1. HgZn2MgSeTe3 [Pm]: HSEsol (remark: doubtful: it includes the strain energy of another functional's geometry) ΔE_mix vs. Pmm2 MgZn3SeTe3 and Pmm2 MgHg3SeTe3 3.466 meV atom⁻¹